crystal, symmetry, functional, result
cubic Li4In3AlGe4, P-43m, r²SCAN+rVV10, magnetic moment 0.00 μB/atom
tetragonal Na5Tb4Si4O16F, I-4, "r²SCAN, Reuss's bound at 300 K", Reuss bulk modulus at 300 K by r2SCAN 111.1 GPa